Crystal, Symmetry, Theory, Result
La6CoBi2, Amm2, r²SCAN+rVV10, occupation n_6s per Bi atom 1.6; occupied Bi 6s band centre relative to E_F -10.88 eV; occupation n_6p per Bi atom 3.6; occupied Bi 6p band centre relative to E_F -2.53 eV
C8H7ClO, P212121, r²SCAN+rVV10, occupation n_3p per Cl atom 5.1; VBM-referenced center of mass of the occupied Cl 3p partial DOS -3.10 eV
TmNi3Ga2, P6/mmm, r²SCAN, occupation n_4p per Ga atom 2.5; occupied Ga 4p band centre relative to E_F -3.85 eV
C7H11ClN2OS, C2, r²SCAN+rVV10, occupation n_2p per N atom 3.0; VBM-referenced center of mass of the occupied N 2p partial DOS -6.20 eV; occupation n_3p per S atom 3.8; VBM-referenced center of mass of the occupied S 3p partial DOS -3.04 eV; occupation n_3p per Cl atom 5.7; VBM-referenced center of mass of the occupied Cl 3p partial DOS -0.79 eV